* amorphous InGaZnO4, O atom (bonded to 2 In and 1 Ga; 2.67 Å from the defect) at an O vacancy holding one H (charge +1; as H on metal; the missing O was bonded to 1 In, 2 Ga and 1 Zn; nearest metals Ga at 1.8 Å, Zn at 2.1 Å, In at 2.3 Å, Ga at 2.3 Å and Ga at 3.4 Å): HSE06 on r²SCAN geometries (remark: such values missed their lab check; a learned potential made the glass) quadrupole coupling C_Q of ¹⁷O 5.37 MHz